Simulation summary

We ran TASK on r²SCAN geometries on Zn2SnO4 (P4122) with 12.5% of the Zn sites occupied by Zr (3.1×10²¹ cm⁻³) (periodic neutral impurity centers of point group 1, first coordination shell of 4 O, pristine r2SCAN lattice vectors, non-SOC calculation) (remark: not checked against measurements; the host is distorted throughout the cell; another form is close in energy, and other methods may prefer it; the conduction band edge is ill-defined) and found that its shift of the lowest split CBM level upon doping is -1.661 eV, its lowest-sublevel spectral weight of the split conduction band minimum (CBM) is 32 %, its doping-induced shift of the second-lowest level of the split conduction band edge is 0.918 eV and its spectral weight (split conduction band edge, 2nd-lowest level) is 45 %.
We ran HISS on a regular Si-O bond near the interface of HfO2 on Si(001) (0.4 Å into the Si from interface 1, the upper (001) face of Si against HfO2, total charge 0, reaction: among the atoms of Si-O + HF, a step that breaks Si-O, Hf-O, O-Hf, O-H, Hf-F, Hf-O, O-Hf, Hf-O and Hf-F and forms Si-F, O-H, O-Hf, O-Hf, Hf-O, Hf-O and O-Hf) (remark: one path at one site in one model; may include a change elsewhere in the stack; not checked against measurements) and found that its formation energy of the initial state from the neutral site and gas-phase HF is -0.87 eV and its final-state energy, E_FS, with the bare neutral site and HF in the gas phase as the energy zero is 1.63 eV.
When an O vacancy (charge +1) in amorphous In-Ga-Zn-O (In:Ga:Zn = 1:3:2) is calculated with LAK on r²SCAN geometries (remark: not checked against measurements; a learned potential made the glass; such forms are almost never the stable ones; some sites may ionize in a larger cell), the site-averaged root-mean-square width of the overall ESR hyperfine envelope from In, Ga and H nuclei (36 sites) is 146.7 mT, the SD of the complete ESR hyperfine pattern from In, Ga and H (minimum of 36 sites) is 33.5 mT, the second-moment width √M_2 of the whole EPR spectrum from In, Ga and H hyperfine couplings (highest of 36 sites) is 486.4 mT and the SD (1σ) of the rms width of the whole EPR hyperfine pattern (In, Ga and H nuclei, 36 sites) is 134.0 mT.
We ran HSE06 on a complex of N replacing O and S replacing O in low quartz (silica) (lowest-energy configuration for each charge state) (remark: the supercell may bias an open shell's anisotropy; not checked against measurements) and found that its strain derivative of the formation energy in charge state 0 under tensile biaxial strain in the (001) plane is -89 meV/%, its dE_f/dε for uniaxial stress ∥ [100] (ε > 0 in tension, q = 0, min. over orientations) is -56 meV/% and its maximum ∂E_form/∂ε over orientations, uniaxial tension along [100] with lateral relaxation, charge state 0 is -33 meV/%.
We ran DD-PBE0 on HSE06 geometries on a complex of a substitutional Sn dopant and a substitutional Te dopant in silicon (Si) (charge +1, spin 1/2, about C3v symmetry, nucleus: Si with 4 Si at 2.35 to 2.36 Å, 5.74 Å from the atom with the most spin, mean of 3 alike) (remark: probably depends on the cell's size; the isotropic part lacks core polarization) and found that its Si-29 contact hyperfine constant is -18.1 MHz and its anisotropic ²⁹Si hyperfine constant b (A∥ = a + 2b) is -0.24 MHz.
We ran r²SCAN on HSE06 geometries on a complex of Sc replacing Hf and a vacant O site in baddeleyite-type hafnium oxide (charge +2, spin 1/2, on the O site with 3 Hf at a mean 2.08 Å, about C1 symmetry, nucleus: Sc with 6 O at 2.04 to 2.17 Å, part of the defect, 2.17 Å from the atom with the most spin) and found that its net unpaired spin inside the atomic Voronoi polyhedron is -0.011 electrons.
When an O atom (bonded to 1 In and 3 Zn; 3.80 Å from the defect) at interstitial H (charge -1; as a hydroxyl; nearest metals Zn at 2.4 Å, In at 2.5 Å, Zn at 2.6 Å, In at 2.7 Å and Zn at 2.7 Å) in amorphous indium zinc oxide with an atomic In:Zn ratio of 1:2 is calculated with LAK on r²SCAN geometries (remark: such values missed their lab check; a learned potential made the glass; it may ionize in a larger cell; metals trap two of the electrons, and in HSE06 such forms are almost never as stable as charge +1), the ¹⁷O C_Q is -1.29 MHz.
When the gas-phase protolysis Ta(CH3)3Cl2 + CH3SH → Ta(CH3S)(CH3)2Cl2 + CH4 is calculated with transition-state theory with Eckart tunneling on PBE0-D3(BJ)//ωB97X-D3(BJ) (remark: the same calculation in ωB97M-V missed its lab check on rates), the log10(k_∞/cm³ molecule⁻¹ s⁻¹) at 100 °C is -22.1, the log10(k_∞/cm³ molecule⁻¹ s⁻¹) at 200 °C is -20.7, the log10(k_∞/cm³ molecule⁻¹ s⁻¹) at 300 °C is -19.7 and the log10(k_∞/cm³ molecule⁻¹ s⁻¹) at 400 °C is -19.0.
When the reaction Sc* + CO(g) → Sc(CO)* at a top Sc atom (originally bonded to 6 F) on hexacoordinate site on the (100) face of ScF3 (cell area 1.62 nm²) is calculated with r²SCAN+rVV10 (remark: not checked against measurements; a state may be metastable), the ΔE_uptake of the ligand is -0.37 eV.
When W substituting for In near the a-HfO2/a-In3GaZn2O8 interface (0.7 Å into the amorphous In3GaZn2O8 from interface 2, at a site bonded to 6 O, Fermi level at the VBM of amorphous In3GaZn2O8, against bcc W and tetragonal In) is calculated with HISS (remark: one site in one model; not converged with the cell's size; a hybrid's energy for a metal is a doubtful reference; not checked against measurements), the formation energy of the defect with charge q = +2 is -6.28 eV.
When amorphous InGaZnO4 with one O atom replaced by Cl is calculated with HSE06 (remark: a learned potential made the glass; not checked against measurements), the width (standard deviation) of the distribution over sites of V_O filling energies (from half a molecule of Cl2, charge going from 0 to +1, E_F = E_CBM) is 0.65 eV.
We ran binary-encounter-Bethe (BEB) theory on G0W0 levels//ωB97X-D3(BJ) on gaseous PdF2 (name: palladium difluoride) (remark: not checked against measurements; a ground state's spin is unsure) and found that its σ_max (total electron-impact ionization) is 7.77 Å² and its E(σ_max) for electron-impact ionization is 104 eV.
When an In atom (bonded to 6 O; 3.62 Å from the defect) at an O vacancy holding two H (charge 0; as two H on metals; the missing O was bonded to 1 In and 2 Ga; nearest metals Ga at 2.0 Å, Ga at 2.1 Å, In at 2.4 Å, In at 2.9 Å and Ga at 3.6 Å) in amorphous indium gallium oxide with an atomic In:Ga ratio of 2:1 is calculated with r²SCAN (remark: such values missed their lab check, which had only other elements; a learned potential made the glass; the sign means little, as η is near 1), the ¹¹⁵In nuclear quadrupole coupling constant (C_Q) is -233 MHz and the electric field gradient asymmetry parameter is 0.94.
When Cu replacing Ga in gallium antimonide (GaSb) (M_tot = 1 μ_B at q = -1, M_tot = 0 μ_B at q = -2) is calculated with HSE06 (remark: depends on the cell's size; such values missed their lab check), the Franck–Condon shift d_FC in charge state -1, from the geometry of charge state -2 is 0.03 eV, the electron–phonon coupling strength (Huang–Rhys factor) in charge state -1, from the geometry of charge state -2 is 2.7, the effective phonon frequency ħΩ for charge state -1 in the -1/-2 configuration coordinate diagram is 10 meV, the Franck–Condon shift d_FC in charge state -2, from the geometry of charge state -1 is 0.04 eV, the electron–phonon coupling strength (Huang–Rhys factor) in charge state -2, from the geometry of charge state -1 is 3.0 and the effective phonon frequency ħΩ for charge state -2 in the -1/-2 configuration coordinate diagram is 12 meV.
When a complex of C replacing O and La replacing Al in alpha-alumina (No. 167) (+1 charge state, S = 1/2, symmetry close to C1) is calculated with r²SCAN on HSE06 geometries (remark: this charge is never the stable one), the spin population summed over all Al atoms is 0.10 electrons, the spin population summed over all C atoms is 0.59 electrons, the spin population summed over all La atoms is 0.01 electrons and the spin population summed over all O atoms is 0.29 electrons.
When polar orthorhombic (Pca21) ZrO2 with N on 3.12% of the anion sites and Cl on 3.12% of the anion sites (stress-free, Zr32O60N2Cl2 cell, single domain, axis 1 the long one and 3 along the polarization as counted from fluorite) is calculated with r²SCAN+rVV10 (remark: not checked against measurements), the elastic stiffness constant C11 is 363 GPa, the elastic stiffness constant C22 is 363 GPa, the elastic stiffness constant C33 is 359 GPa, the elastic stiffness constant C23 is 121 GPa, the elastic stiffness constant C13 is 101 GPa and the elastic stiffness constant C12 is 140 GPa.
When O-substituted wurtzite AlN (anion-site fraction 6.25%) with compensating cation vacancies (cation-site fraction 2.08%) ((0001) film at +3% biaxial strain, Al47N45O3 cell, lowest unconstrained path found for polarization reversal in 48 formula units) is calculated with r²SCAN+rVV10, the volume per cation site at the transition state is 21.71 Å3, the transition-state c/a ratio is 1.534 and the calculated band-gap energy (at the transition state) is 3.84 eV.
When brittle cleavage along a (111) sheet of S solutes occupying Ir lattice sites in iridium (Ir) (No. 225) (S areal density 3.91 nm⁻², i.e. 1 per 4 in-plane primitive cells, uncharged cell, interlayer spacing 2.22 Å at the cut) is calculated with r²SCAN, the cohesive stress at a rigid separation of 0.25 Å is 28.6 GPa, the cohesive stress at a rigid separation of 0.45 Å is 32.8 GPa, the cohesive stress at a rigid separation of 0.65 Å is 30.1 GPa, the cohesive stress at a rigid separation of 0.9 Å is 23.7 GPa, the cohesive stress at a rigid separation of 1.4 Å is 12.3 GPa and the cohesive stress at a rigid separation of 2.2 Å is 3.74 GPa.
We ran TASK on V_Si near the nitrided SiO2/4H-SiC interface on the polar faces (5.8 Å into the 4H-SiC from interface 1, the Si face, (0001), of 4H-SiC against nitrided SiO2, at a site bonded to 4 C) (remark: one site in one model; a metastable level in HSE06; the defect moves or rebonds away from this site; includes a wider rearrangement of the stack; the same calculation in HSE06 missed its lab check) and found that its defect level (+1/-1) above E_V of 4H-SiC is 1.42 eV.
We ran LAK on r²SCAN geometries on a Zn atom (bonded to 4 O; 3.24 Å from the defect) at interstitial H (charge -1; as a hydroxyl; nearest metals Zn at 2.4 Å, Zn at 2.4 Å, Zn at 2.5 Å, Zn at 2.6 Å and Ga at 2.7 Å) in amorphous gallium zinc oxide with an atomic Ga:Zn ratio of 1:1 (remark: such values missed their lab check; a learned potential made the glass; metals trap two of the electrons; includes a lasting rearrangement of the glass) and found that its ⁶⁷Zn quadrupolar coupling constant C_Q is -15.4 MHz.
When F migration by the interstitial mechanism in Ti2AlN (P63/mmc) (in the fastest direction, within the (001) plane) is calculated with r²SCAN + harmonic transition-state theory (remark: not checked against measurements; one saddle of the network is mostly a move of host atoms, with an assumed prefactor), the log₁₀[D(100 °C)/(m² s⁻¹)] is -22.4, the log₁₀[D(400 °C)/(m² s⁻¹)] is -15.1, the log₁₀[D(800 °C)/(m² s⁻¹)] is -11.8, the Arrhenius activation energy E_a of diffusion at 400 °C is 1.21 eV and the log10 D_0 (D_0 in m²/s, T = 400 °C) is -6.1.
We ran harmonic transition-state theory on rev-vdW-DF2 on the reaction Rh(EtCp)(cod)* → Rh(cyclo[CH2CH2CHCHCH2CHCHCH])(EtCp)* + H* on Rh(211) precovered with 7.9 NH per nm² (1.78 nm² cell, cod: 1,5-cyclooctadiene) (remark: this method missed its lab check on clean surfaces' barriers; any barrier to entering the layer is left out; may be too fast, as any rise to the separated fragments isn't counted) and found that its base-10 logarithm of the reaction probability per incident gas molecule at 300 °C, if not blocked by the layer is -5.3.
When Br replacing S in galena (lead sulfide) (No. 225) (chemical potentials referenced to the elemental phases) is calculated with HSE06 (remark: not checked against measurements), the formation energy (E_F = E_g/2) is -0.28 eV, the most stable charge state with the Fermi level at midgap is 1 e and the E_form at the VBM (q = +1) is -0.68 eV.
We ran r²SCAN ΔSCF on an In atom (neighbours O at 2.13, 2.16, 2.18, 2.21 and 2.61 Å; H at 1.81 Å; nearest metal In at 3.24 Å; 1.81 Å from the defect) at interstitial H (charge -1; as H on metal; nearest metals In at 1.8 Å, In at 1.9 Å, In at 3.0 Å, In at 3.4 Å and Zn at 3.7 Å) in amorphous indium zinc oxide with an atomic In:Zn ratio of 2:1 (remark: not checked against measurements; a learned potential made the glass; usually not the lowest form at this charge; includes a lasting rearrangement of the glass; without the cell's charged background, about 0.2 eV higher per unit of positive charge) and found that its In 3d binding energy relative to the average for indium in the defect-free film is 0.07 eV.